DFT results

We ran r2SCAN+rVV10 on an isolated Cu adatom at the A step of stepped Zn(0001) (square microfacet) (remark: the adatom is metastable, as it's lower once it enters or rearranges the surface) and found that its distance to the nearest Zn atom (at the step's foot) is 2.42 Å, its Bader charge (at the step's foot) is -0.16 e and its magnitude of its Hirshfeld spin moment (at the step's foot) is 0.00 μB.